DFT results

At the r2SCAN+rVV10 level, NaLuCl4 [Pbcn, orthorhombic] shows an average phonon frequency of the Na atoms of 151 cm-1, an average phonon frequency of the Lu atoms of 105 cm-1 and an average phonon frequency of the Cl atoms of 165 cm-1.
At the r²SCAN level, BaP8 [P-1, triclinic] shows a ΔE_f of -0.41 eV/atom.
According to r2SCAN+SOC, InSiS3 [P-31m, trigonal] has an intrinsic σ/τ along the a axis at 900 K of 0.00029 ×10¹⁸ per Ω m s and a ratio of c-axis electrical conductivity to relaxation time at 900 K without doping of 0.00031 ×10¹⁸ per Ω m s.
At the r²SCAN level, ordered Mg0.25Zn0.75CO3 [R-3, rhombohedral] (evaluated at temperature T = 600 K) shows a lattice thermal conductivity along the a axis of 2.8 W/(m K), a lattice contribution to the b-axis thermal conductivity of 2.8 W/(m K) and a phonon thermal conductivity parallel to c of 2.7 W/(m K).